Calculated properties

optB88-vdW//r2SCAN+rVV10 gives the reaction N-H* + MoOCl4 → N-MoCl4(OH)* on TiN(111), with a full layer of NH in the places of the next N (0.93 nm² cell) (remark: r2SCAN+rVV10 missed its lab check on barriers) an ETS − E(separated reactants) of -1.09 eV.